Calculated properties

| Crystal | Symmetry | Case | Functional | Result |
|---|---|---|---|---|
| KS₁₂TaW₅ | Pm | - | r2SCAN+rVV10 | shear elastic modulus 25 GPa; tensile modulus 61 GPa |
| MgNaO₄P | Pnma | - | hybrid DFT (HSE06) | computed direct band gap 7.17 eV |
| CuI₄Lu | Pc | (010) surface plane | DFT (r2SCAN) | surface formation energy 0.04 J/m^2 |
| Co₂Ga₁₀HTi₂ | I4mm | non-spin-polarized | DFT (r2SCAN) | cell volume per atom 14.1 Å3/atom |
| CoRh2Zn | P4/mmm | - | DFT (r2SCAN) | net spin moment 0.93 μB/atom |
| Be₂N₂Ti | P6₃/mmc | (0001) surface plane | DFT (r2SCAN) | ionization potential (IP) 2.99 eV |
| AgCuSe₄SiSr | I4̄ | - | HSE06+D3 | computed electronic band gap 1.39 eV |
| Fe₈GaGe₂ | Immm | - | DFT (r2SCAN) | net spin moment 1.83 μB/atom |